Na3AlAs2 (space group Ibam, No. 72) | DD-RSH-CAM with spin-orbit coupling | calculated DD-RSH-CAM direct–fundamental gap difference Eg,dir − Eg: 0.06 eV
Rb2K4SbP (space group R-3m, No. 166) | DD-RSH-CAM with spin-orbit coupling | calculated DD-RSH-CAM direct–fundamental gap difference Eg,dir − Eg: 0.00 eV
KAlSiS4 (space group I-4) | DD-RSH-CAM | calculated DD-RSH-CAM direct–fundamental gap difference Eg,dir − Eg: 0.10 eV
Li2ZnGeS4 (space group I-4, No. 82) | DD-RSH-CAM with spin-orbit coupling | calculated DD-RSH-CAM direct–fundamental gap difference Eg,dir − Eg: 0.06 eV
Ge2SeS (space group R3m, No. 160) | DD-RSH-CAM with spin-orbit coupling | calculated DD-RSH-CAM direct–fundamental gap difference Eg,dir − Eg: 0.49 eV
NaCaYF6 (space group P3, No. 143) | DD-RSH-CAM with spin-orbit coupling | calculated DD-RSH-CAM direct–fundamental gap difference Eg,dir − Eg: 0.00 eV
CsSnBrCl2 (space group P4/mmm) | DD-RSH-CAM with spin-orbit coupling | calculated DD-RSH-CAM direct–fundamental gap difference Eg,dir − Eg: 0.00 eV
Mg3TeSeS (space group Cc, No. 9) | DD-RSH-CAM with spin-orbit coupling | calculated DD-RSH-CAM direct–fundamental gap difference Eg,dir − Eg: 0.00 eV
dolomite-type MgCd(CO3)2 (space group R-3, No. 148) | DD-RSH-CAM with spin-orbit coupling | calculated DD-RSH-CAM direct–fundamental gap difference Eg,dir − Eg: 0.72 eV
Ba2ZnP2 (space group Ibam) | DD-RSH-CAM with spin-orbit coupling | calculated DD-RSH-CAM direct–fundamental gap difference Eg,dir − Eg: 0.14 eV
KNa2P (space group Fm-3m, No. 225) | DD-RSH-CAM | calculated DD-RSH-CAM direct–fundamental gap difference Eg,dir − Eg: 0.00 eV
NaMgAs (space group Pnma, No. 62) | DD-RSH-CAM with spin-orbit coupling | calculated DD-RSH-CAM direct–fundamental gap difference Eg,dir − Eg: 0.00 eV